Simulation summary

r2SCAN+rVV10 gives C4H13GaN2 (P-1) a hole effective mass at 12° from [101] of 2.0 m₀ and a mh* along [10−1] of 6.8 m₀.
r2SCAN+U predicts that SrNiF6 (R-3m) has an ab-plane hole mass of 2.5 m₀ and a mh* along c of 11 m₀.
r²SCAN predicts that BaBi6O4(AsO4)4 (P-1) has a hole eff. mass (13° from a) of 3.3 m₀, a hole mass 8° off the (010) normal of 7.5 m₀ and a m* of holes at 10° from the c-axis of 9.3 m₀.
r²SCAN gives BaBeTiO4 (Cm) an effective hole mass parallel to b of 0.99 m₀, a mh* along a of 3.5 m₀ and an out-of-plane hole effective mass (⊥ ab) of 12 m₀.
r²SCAN gives AgScP2O7 (C2) a hole effective mass at 23° from [101] of 1.8 m₀ and an effective hole mass parallel to b of 3.2 m₀.
r2SCAN+rVV10 predicts that C17H12O5 (P21) has a mh* along a of 3.8 m₀.
r²SCAN gives KNaAgPS4 (I-4) an ab-plane hole mass of 1.5 m₀ and a mh* along c of 1.3 m₀.
r2SCAN+rVV10 gives HfRuI6 (P-31m) an ab-plane hole mass of 7.6 m₀ and a mh* along c of 6.7 m₀.
r2SCAN+rVV10 predicts that C9H14N2O2 (P-1) has a m* of holes at 2° from the c-axis of 2.1 m₀ and a hole effective mass at 4° from the normal to the bc plane of 14 m₀.
r²SCAN gives K2GePoO6 (R3) an ab-plane hole mass of 7.5 m₀.
r²SCAN gives KSrPuO4 (Cm) an effective hole mass parallel to b of 1.8 m₀ and a hole effective mass at 5° from [10−1] of 39 m₀.
r2SCAN+rVV10 gives SrPb2Br6 (R-3m) an ab-plane hole mass of 1.4 m₀.
r²SCAN gives disilver carbonate (P21/m) a hole effective mass at 4° from [101] of 0.81 m₀, an effective hole mass parallel to b of 0.84 m₀ and a hole eff. mass (26° from a) of 36 m₀.
r²SCAN predicts that CuIn2S4 (Imma) has an effective hole mass parallel to b of 1.5 m₀, a mh* along a of 2.9 m₀ and a mh* along c of 3.2 m₀.
r2SCAN+U gives NaCo2FeF8 (Cmmm) a mh* along a of 20 m₀.
r2SCAN+U gives Tl2NiO4 (Ima2) a mh* along c of 1.2 m₀, a mh* along a of 6.6 m₀ and an effective hole mass parallel to b of 36 m₀.
r2SCAN+rVV10 predicts that LiAgPb2Br6 (R3) has an ab-plane hole mass of 5.3 m₀ and a mh* along c of 3.6 m₀.
r2SCAN+rVV10 predicts that C22H36CdN6O10S4 (P-1) has a hole effective mass at 7° from [101] of 4.3 m₀ and a hole effective mass at 16° from [110] of 8.5 m₀.
r²SCAN gives SrHgF5 (C2/c) a mh* along c of 1.2 m₀ and an effective hole mass parallel to b of 10 m₀.
r2SCAN+rVV10 gives C12H9Cl4NO2 (P-1) a hole eff. mass (17° from a) of 2.1 m₀ and a hole effective mass at 2° from [110] of 5.0 m₀.
r²SCAN predicts that ordered Cd0.2Zn0.8Se (P3m1) has an ab-plane hole mass of 0.79 m₀.
r²SCAN gives lithium calcium hexafluoroaluminate (LiCAF) an ab-plane hole mass of 33 m₀ and a mh* along c of 15 m₀.
r2SCAN+rVV10 predicts that Rb2RuCl4F2 (C2/m) has an out-of-plane hole effective mass (⊥ ab) of 2.1 m₀ and an effective hole mass parallel to b of 2.1 m₀.
r²SCAN gives Ra2NpCmO6 (C2/m) a mh* along c of 5.0 m₀ and an effective hole mass parallel to b of 11 m₀.